Calculated properties

Calculations on trigonal RhTlRbF6 in P312 with r2SCAN shifted to the HSE06 gap yield a direct absorption at 589 nm of 0.0093 per μm and an efficiency of an ideal solar cell 0.5 μm thick by direct absorption of 7.1 %.
Calculations on orthorhombic SnCo2Y6 in Immm with r2SCAN yield a Curie Weiss temperature of 316 K.
With r2SCAN+U shifted to the HSE06 gap, we obtain for monoclinic Fe3BaTl2F12 in C2/m an efficiency of an ideal solar cell 0.5 μm thick by direct absorption of 7.3 %.
Calculations on CB electrons in double perovskite UMgBa2O6 with r2SCAN+SOC (remark: The undoped crystal's own electrons and holes change the coefficient by 10 μV/K or more up to 10¹⁸ per cm³ at 900 K, and the second set's often at heavier doping and lower temperature too. Those values hang on the gap, and on giving electrons and holes the same relaxation time. r2SCAN usually makes a gap too narrow. HSE06 gives these bands a gap of 3.63 eV; The electrons are so heavy that they may hop rather than move in bands, which the calculation assumes) yield a Seebeck coefficient at 900 K (doping 1e+18 per cm³) of -541 μV/K and a Seebeck coefficient at 900 K (doping 1e+21 per cm³) of -218 μV/K.
Calculations on the tetragonal Bi2O2Se (103)/α-Ge3N4 (10-10) heterojunction with r2SCAN+rVV10 with HSE06 band edges yield a conduction offset (film less substrate) of -2.56 eV.
Calculations on paraelectric SbSI with r2SCAN yield an elastic constant C13 of 5.9 GPa.
With r2SCAN with HSE06 band edges, we obtain for a substitutional lanthanum impurity at the calcium site in CaGeO3 wollastonite in P-1 (site 2i at 0.26 0.43 0.71) a transition level below conduction band (+1/0) of 0.88 eV.
Calculations on monoclinic PuCeNa2Se4 in P2/m with r2SCAN+rVV10 yield an electrons per atom (filled shells, Ce 5d) of 1.8, an electrons per atom (filled shells, Ce 4f) of 1.2, a band centre from the valence band top (filled shells, Ce 4f) of -0.26 eV, an electrons per atom (filled shells, Pu 6d) of 2.0, an electrons per atom (filled shells, Pu 5f) of 5.3 and a band centre from the valence band top (filled shells, Pu 5f) of -1.14 eV.
With r2SCAN+rVV10 and r2SCAN, we obtain for monoclinic Ba2SiSe2S2 in P21/m a hole polaron mass of 3.7 m_e.
With r2SCAN+SOC, we obtain for tetragonal Sn3GaNi12 in P4/mmm a magnetic anisotropy constant of -0.058 MJ/m³ and a magnetic anisotropy energy of -0.014 meV per magnetic atom.
With r2SCAN+SOC, we obtain for orthorhombic AuCoNb in Cmcm a magnetic anisotropy constant of 0.17 MJ/m³ and a magnetic anisotropy energy of 0.049 meV per magnetic atom.
Calculations on hexagonal MoWS4 in P-6m2 with HSE06+SOC yield a undoped conductivity over relaxation time (a, 600 K) of 2e-05 ×10¹⁸ per Ω m s, a undoped conductivity over relaxation time (c, 600 K) of 6.4e-06 ×10¹⁸ per Ω m s and a undoped conductivity over relaxation time (c, 900 K) of 0.00091 ×10¹⁸ per Ω m s.